Calculated properties

compound	symmetry	system	theory	remark	result
Ta₃AlC₂ MAX phase	-	cadmium-for-aluminum substitution (Cd(Al)), 25% Cd substitution	DFT (PBE)	-	D(E) averaged from about 0.4 eV below to about 0.4 eV above E_F 0.282 states/eV per atom
In2SeS	Cm	sheet, 1 layer	PBEsol+D3(BJ)	-	calculated direct gap E_g,dir 2.188 eV
trigonal KTlBr₂	P3̄m1, No. 164	(112̄0) surface, slab thickness = 9.0 Å	PET-OMat-S (machine-learned potential)	-	γ_surf 0.1 J/m2
In3Ga2AlP6	C2	(100) surface, 12.0 Å film	HSE06@PBE	-	calculated direct gap E_g,dir 1.913 eV
orthorhombic Mg₃FeB₈	Cmmm, No. 65	copper-for-magnesium substitution (Cu(Mg)) (site 2 of 2), 1-in-6 replacement	DFT (PBE)	-	D(E) averaged from about 0.4 eV below to about 0.4 eV above E_F 0.337 states/eV per atom; spin polarisation near the Fermi level -8.97 %; total spin magnetic moment of the cell 3.034 μB; largest atomic spin magnetic moment 1.634 μB
InGaO3	R32	-	DFT (PBEsol)	-	lattice parameter a 5.278 Å; c 13.90 Å
rhombohedral CoMn	R3̄m, No. 166	-	PET-OMat-S (machine-learned potential)	-	formation energy from the elements 0.1 eV per atom
SnSi4C5	P3m1	Bi substituting for Sn, 1 in 4	DFT (PBEsol)	doubtful: the moment doesn't fit the electron count, so bands are partly filled on this k-mesh	total spin magnetic moment of the cell 0.871 μB; largest atomic spin magnetic moment 0.191 μB
Cs2AgSbCl6 double perovskite	Fm-3m	-	DFT (PBEsol)	-	calculated electronic band gap 1.1 eV
orthorhombic ZrPtGe₂	Pmn2₁, No. 31	-	DFT (PBE)	-	mean atomic volume 18 Å3/atom
Si2CGe	P3m1	(11-20) surface, 8.7 Å film	DFT (PBE)	-	CBM depth below vacuum 4.4 eV
orthorhombic Al₃AsSb₂	Imm2, No. 44	(010) surface, slab thickness = 19.1 Å	PBE+D3(BJ)	-	calculated electronic band gap 0.7 eV